{"formula": "orthorhombic NbW2MoTe8", "sg": "Pmm2", "xc": "SCAN", "remark": "doubtful: the average over energy may be far from the value at the Fermi level itself, and can even change the other way", "DOS within ~0.4 eV of E_F [states/eV per atom]": 0.341}